{"compound": "mu-Nb₇Ni₆", "method": "r2SCAN", "max. phonon frequency [cm-1]": 322, "first moment of the normalized phonon density of states [cm-1]": 181, "Θ_D from the first moment of the phonon DOS [K]": 348, "largest phonon DOS gap [cm-1]": 0, "energy of zero-point lattice vibrations [meV per atom]": 33.7, "constant-volume specific heat capacity at 298 K [kJ/(kg K)]": 0.302}